Computed values

Compound, Space group, Case, Theory, Remark, Result
ZB GaAs, -, "point defect Mo_{Ga}, charge state -1, free-carrier scattering neglected, defect concentration 1 × 10²⁰ cm⁻³, T = 300 K, RTA", r2SCAN + T-matrix and Boltzmann transport, this method missed its lab check on dopants that give free carriers; the defect's scattering is probably a little low; the change in the bonds probably reaches beyond the atoms calculated, phonon frequency (below which 50% of the heat is carried) 1.7 THz; phonon mean free path (below which 50% of the heat is carried) 200 nm
amorphous Si₃N₄ with surface densities of 4.3 NH₂ and 4.3 NH per nm², -, "bis(cyclopentadienyl)dimethylhafnium adsorbed on a full inhibitor layer of butanal (bound by butanal → C4H8O*; 0.9 per nm²), 1.16 nm² periodic slab model", transition-state theory on HSE06-D3(BJ)//r2SCAN+rVV10, not checked against measurements; one patch of a glass that a learned potential made; the slab has a lower form; with estimated vibrations, Arrhenius activation energy of molecular desorption (250 °C) 0.87 eV; log10 of the rate constant of molecular desorption in s⁻¹ (150 °C) 7.3; log10 of the rate constant of molecular desorption in s⁻¹ (250 °C) 9.4; log10 of the rate constant of molecular desorption in s⁻¹ (350 °C) 10.7
an extra Mo atom in organosilicate glass (SiCOH) with one methyl group to three Si, -, mean over cells' lowest sites, DD-PBE0 on r2SCAN geometries, not checked against measurements; the glass is a bond-switching model, transition level above valence band (+2/+1) 4.46 eV; transition level above valence band (+1/0) 6.34 eV
Ir(CH₃NC(CH₃)NCH₂) fragment adsorbed on the (110) surface of IrAl terminated by both aluminum and iridium, -, -, rev-vdW-DF2, -, net Bader charge on the adsorbate -1.15 e; work function change on adsorption (one adsorbate per 1.02 nm²) -1.46 eV; highest harmonic wavenumber of the adsorbate 3073 cm-1
V_O–N complex near the a-Al₂O₃/a-InGaZn₄O₇ interface, -, "within non-crystalline InGaZn₄O₇, 2.2 Å from interface no. 1", HISS, one site in one model; a lower structure may be missing; includes a wider rearrangement of the stack; not checked against measurements, "passivation reaction energy (negative if exothermic) exchanging atoms with N2 molecules (Fermi level at mid-gap of amorphous InGaZn4O7) 1.79 eV; passivation reaction energy (negative if exothermic) from NH3, releasing 3/2 H2 (Fermi level at mid-gap of amorphous InGaZn4O7) 3.02 eV"
a free-standing (10-10) film of 6 cation layers cut from wurtzite (P63mc) ZnO, -, "2×1 cell, with 3 HF taken up on each face per 34 Å² cell", r2SCAN+rVV10, not checked against measurements; sensitive to the arrangement of H; the k-mesh can miss a band edge, ionisation energy (mean of both faces) 6.49 eV; electron affinity (mean of both faces) 4.91 eV; calculated band gap (counting any surface states) 1.58 eV
zinc-blende InP, -, point defect Au_{In}, HSE, may be too deep, zero phonon line (hole capture at charge -2) 0.88 eV; relaxation energy (hole capture at charge -2) 0.13 eV; mean phonon energy (hole capture at charge -2) 24 meV; lower bound on the Huang Rhys factor (hole capture at charge -2) 5.5; classical barrier to nonradiative capture (hole capture at charge -2) 1.03 eV; emission peak if radiative (hole capture at charge -2) 0.74 eV
neutral C atom interacting with a neutral Mn atom in vacuum, -, "stationary C atom bombarded by Mn at the stated lab energy, classical treatment, repulsive wall only, lowest state found", scalar-relativistic r2SCAN, not checked against measurements, nuclear stopping cross section (at 557 eV) 297 eV Å²; nuclear stopping cross section (at 1672 eV) 524 eV Å²; nuclear stopping cross section (at 5574 eV) 797 eV Å²; nuclear stopping cross section (at 16722 eV) 972 eV Å²
O vacancy in the vicinity of the a-Al₂O₃/a-ZrO₂ interface, -, "distance to interface 1 = 3.0 Å, in a-Al₂O₃, Al coordination number 3", TASK, one site in one model; not converged with the cell's size; a lower structure may be missing; the same calculation in HSE06 missed its lab check, effective correlation energy U (charge +1) -0.76 eV
4H-SiC, P63mc, "Cu on Si's site, 4H polytype, charge -2, spin 1/2, on the hexagonal site of Si, about Cs symmetry, nucleus: Si with 4 C at 1.82 to 1.90 Å, 3.08 Å from the atom with the most spin, mean of 4 alike", HSE, the isotropic part lacks core polarization, isotropic ²⁹Si hyperfine coupling a 11.1 MHz; axial ²⁹Si hyperfine coupling b (A∥ = a + 2b) -0.38 MHz
lone Si adatom on TiN(111) with O filling all the sites that the next N layer would occupy, -, -, RPBE, the same calculation in r2SCAN+rVV10 missed its lab check on barriers; an idealized termination, hopping diffusion barrier in the easiest direction 0.227 eV
dissociative ionization of gaseous ZrH₄ into ZrH₃ + H⁺ + 2 e⁻ by electron impact, -, -, ωB97M-V//ωB97X-D3(BJ), not checked against measurements, thermochemical threshold energy at 0 K 16.52 eV
"a-InGaZnO₄ (low density, 5.53 g/cc)", -, "Zn atom (bonded to 5 O; 3.06 Å from the defect) at interstitial H (charge -1; as a hydroxyl; nearest metals Zn at 2.3 Å, Zn at 2.4 Å, Ga at 3.0 Å, In at 3.0 Å and Zn at 3.0 Å)", HSE06 on r2SCAN geometries, "such values missed their lab check; a learned potential made the glass; metals trap two of the electrons, and in HSE06 such forms are almost never as stable as charge +1; includes a lasting rearrangement of the glass", quadrupole coupling C_Q of ⁶⁷Zn -26.7 MHz
SiO₂(101) surface in the α-cristobalite phase with a silanol number of 4.9 OH/nm² (single silanols), -, "etch step (*O)SiF3 + MeOH(g) → *OH + SiF3(OCH3)(g) (MeOH breaking the last Si-O back bond; once the site has reacted with 2 HF), lateral cell size: 1.63 nm²", rev-vdW-DF2//r2SCAN+rVV10, not checked against measurements, "adsorption energy before reaction (negative if bound) -0.73 eV; reaction energy (from the separated reactants to the separated products) 0.16 eV; reaction energy (from the separated reactants to the separated products, at the best site found) 0.08 eV; reaction energy (from the separated reactants to the adsorbed products, before desorption) -0.42 eV; desorption energy of the gaseous product 0.58 eV"
gaseous Fe(O2CH), -, name: (formato)iron, r2SCAN-D4//ωB97X-D3(BJ), not checked against measurements; a ground state's spin is unsure, vertical ionization energy 7.70 eV; adiabatic ionization energy 7.45 eV; vertical electron affinity 1.01 eV; adiabatic electron affinity 1.06 eV
"tBuCOOH adsorbed on Si0.5Ge0.5(100)-(2×1), with one H on each dimer atom", -, "adsorbed as the whole molecule, 0.82 per square nanometre", r2SCAN+rVV10, "one random arrangement of the alloy; at best metastable, as a reacted form is lower in r2SCAN+rVV10", shortest nonbonded distance from adsorbate H to surface H 2.12 Å; largest change in C-C bond length on adsorption 0.015 Å
O interstitial in amorphous In-Ga-Zn-O (In:Ga:Zn = 1:4:1), -, "peroxide dumbbell when relaxed at charge 0, O–Ga 1.92/1.95 Å at one end, O–Ga 2.03 Å and O–Zn 2.06 Å at the other", HSE, "a learned potential made the glass; not checked against measurements, and a related check on crystals missed; the RPA puts such levels lower in energy; one site in one model", transition level below conduction band (0/-2) 0.97 eV
an O vacancy with added H near the interface of amorphous Al2O3 on amorphous In3GaZn2O8, -, 6.7 Å into the amorphous In3GaZn2O8 from interface 2, r²SCAN, one site in one model; the defect moves or rebonds away from this site; a lower structure may be missing; the passivant doesn't stay bonded at the defect; includes a wider rearrangement of the stack; not checked against measurements, passivation reaction energy (negative if exothermic) exchanging atoms with H2 molecules (Fermi level at mid-gap of amorphous In3GaZn2O8) -1.04 eV
bare Mo(110), -, "reaction C3H10NSi* + H2 → C3H11NSi + H* at a full inhibitor layer of hexamethyldisilazane (bound by SiMe3(NHSiMe3) → SiC3H10N* + SiC3H9*; 1.3 per nm²), 1.54 nm² cell", r2SCAN+rVV10, this method missed its lab check on layers' densities and losses; a barrierless path may exist; a higher saddle may lie on the way, transition-state energy (relative to the separated reactants) 0.19 eV; largest barrier from a minimum on the path itself 1.90 eV
the reaction cyclo[CH(SiH2)CHCHCHCH]* → cyclo[CH(SiH)CHCHCHCH]* + H* on Co/Si-terminated CoSi(100), -, -, rev-vdW-DF2, not checked against measurements, reaction energy (each species adsorbed separately) 0.32 eV
Ti-doped polar orthorhombic HfO₂ (Pca2₁) with Ti on 25% of cation sites, -, "relaxed lattice parameters and positions (zero stress), one Hf₂₄Ti₈O₆₄ SQS, no configurational averaging", r2SCAN+rVV10, -, mean static permittivity (at fixed strain) 29.9; static permittivity along the long axis a (at fixed strain) 24.8; static permittivity along b (at fixed strain) 34.1; static permittivity along the polar axis c (at fixed strain) 30.9
hydroxylated m-ZrO₂(1̄11) with 4.5 bridging OH/nm², -, "reaction C4H9O2* + H2 → C4H10O2 + H* at a full inhibitor layer of butanal (bound by butanal + H* → C4H9O*; 3.0 per nm²), 1.33 nm² periodic slab model", HSE06-D3(BJ)//r2SCAN+rVV10, r2SCAN+rVV10 missed its lab check on layers' densities and losses; the reference surface relaxed to a lower form, activation barrier (from the adsorbed state) 1.27 eV; transition-state energy (relative to the separated reactants) 1.15 eV; reaction energy (from the separated reactants to the adsorbed products) 0.94 eV; reaction energy (from the separated reactants to the separated products) 2.56 eV; desorption energy of the gaseous product 1.61 eV
β-ZrSi, Cmcm, "(011) top surface, current along [100], single crystal with fully diffuse surfaces", r2SCAN + a Boltzmann size-effect model, not checked against measurements; its bulk resistivity comes from a calculation that missed its lab check, square-wire resistivity at 295 K (5 nm wide) 74.3 μΩ cm; square-wire resistivity at 295 K (10 nm wide) 44.3 μΩ cm; square-wire resistivity at 295 K (20 nm wide) 29.0 μΩ cm
neutral Ir atom interacting with a neutral Au atom in vacuum, -, "lowest state found, referenced to the free atoms", scalar-relativistic CCSD(T), "not checked against measurements; lacks spin-orbit coupling, which matters here", interaction energy (1.2 Å apart) 131.7 eV; interaction energy (1.3 Å apart) 84.23 eV; interaction energy (1.4 Å apart) 53.46 eV; interaction energy (1.5 Å apart) 33.57 eV; interaction energy (2 Å apart) 1.176 eV; interaction energy (2.2 Å apart) -1.273 eV
antipolar Pbca phase of HfO₂ with 37.5% Ti substitution on the cation sublattice, -, "relaxed lattice parameters and positions (zero stress), one Hf₂₀Ti₁₂O₆₄ SQS, no configurational averaging", r²SCAN, not checked against measurements, calculated band gap (counting any defect levels) 2.88 eV
Si-terminated IrSi(011) surface with one Si atom at 1.5 Å depth replaced by Ag, -, b < a < c setting, r2SCAN+rVV10 on rescaled rev-vdW-DF2 geometries, "the same calculation in rev-vdW-DF2 missed its lab check on pure metals; metastable, as the impurity lies lower away from the site; reference state: a whole plane shifted sideways, so it may depend on the slab's size", "segregation energy (from the like site 4.5 Å deep, negative if this site is favored) -0.17 eV"
surface reaction BHOCH(CH₂N(CH₃)₂)(CH₃)(ads) → BOCH(CH₂N(CH₃)₂)(CH₃)(ads) + H(ads) on Cu(111), -, -, RPBE//rev-vdW-DF2, not checked against measurements, reaction energy (each species adsorbed separately) -0.03 eV
AlN(0001) with 75% NH₂ and 25% NH₃ on the top-layer Al sites, -, "C atom (in C4HF5; bonded to F and 2 C, and to N of the surface) of reacted hexafluorobutadiene (split into C4HF5 (with H from the slab, on N) and F (with no bond to the surface)), coverage 1.00 × 10¹⁴ cm⁻²", HSE06 ΔSCF on r2SCAN+rVV10 geometries, not checked against measurements; the slab has an unscreened polarization field; other products may be lower, core-level C 1s binding-energy shift (relative to C bonded to 2 C and F in gaseous C4F6) -1.84 eV
CH₃N(ads) → CH₂N(ads) + H(ads) on the Ru(0001) surface, -, -, rev-vdW-DF2, this method missed its lab check, activation barrier from the adsorbed reactant 0.69 eV
the product complex of the gas-phase ligand exchange RhCl3 + AlH3 → RhHCl2 + AlH2Cl, -, singlet, PW6B95-D3(BJ)//ωB97X-D3(BJ), not checked against measurements; a ground state's spin is unsure, enthalpy at 298 K relative to the separated reactants -453.6 kJ/mol
Si(100)-(2×1) with H-Si-Si-H surface dimers (one H per dimer atom), -, "Mo(C6H6)2 adsorbed, 1.18 nm² surface unit cell, gas-phase pressure of 10 Pa", transition-state theory on optB88-vdW//r2SCAN+rVV10, not checked against measurements; a structure isn't fully relaxed, "log10 of the equilibrium fractional coverage by the intact molecule, ignoring reactions (250 °C) -6.1"
gas-phase reaction Hf(CH3O)(MeCp)2(CH3) + Si(NH2)4 → Hf(MeCp)2(CH3)(NH2) + Si(NH2)3(OCH3), -, second reactant: a molecular model of an amino group; surface modeled: silicon nitride, PW6B95-D3(BJ)//ωB97X-D3(BJ), not checked against measurements, reaction enthalpy at 298 K 19.3 kJ/mol